First-principles data

We ran RPBE + transition-state theory with r²SCAN vibrations on NiSi (No. 62) (stoichiometric crystal) (remark: the same calculation in r2SCAN missed its lab check on diffusion in compounds; a lower path may exist) and found that its diffusion activation energy Q of Si in the c direction at 300 °C (net atomic transport, not tracer) is 2.69 eV, its log10 D_Si (cm²/s) at 100 °C, ∥ c, net transport, not tracer is -37.3, its log10 D_Si (cm²/s) at 300 °C, ∥ c, net transport, not tracer is -24.7 and its log10 D_Si (cm²/s) at 400 °C, ∥ c, net transport, not tracer is -21.1.

We ran RPBE on rescaled r²SCAN geometries on an isolated 0.47 nm thick (110) slab of Nb (No. 229) (2 atomic layers, 300 K, current along [001]) (remark: not checked against measurements) and found that its ballistic electrical conductance per unit transverse length is 12.6 G₀/nm, its Sharvin conductance per unit cross section G$_{Sh}$/A is 2.07 ×10¹⁵ S/m², its (G$_{bal}$/A)/(G$_{bal}$/A)_bulk is 1.09 and its conductivity ratio σ/σ$_{bulk}$ assuming equal, constant relaxation times is 1.07.

When dissociation of adsorbed Ru(cyclo[C(CH$_2$)CHCHCHCH]) into Ru* and cyclo[C(CH$_2$)CHCHCHCH]* on Ru(0001) is calculated with r²SCAN+rVV10//rev-vdW-DF2 (remark: this method puts whole depositions too far uphill), the ΔE$_{rxn}$ (species adsorbed separately) is -0.44 eV.

We ran r²SCAN-D4//ωB97X-D3(BJ) on the gas-phase reaction C6H5NH2 + cyclo[NHSiH2NHSiH2] → C6H5NHSiH2NHSiH2NH2 (second reactant: a molecular model of a silazane ring of two Si; surface modeled: silicon nitride) (remark: not checked against measurements; a structure keeps a stray imaginary mode) and found that its activation enthalpy at 298 K relative to the separated reactants on the singlet surface is 54.2 kJ mol⁻¹.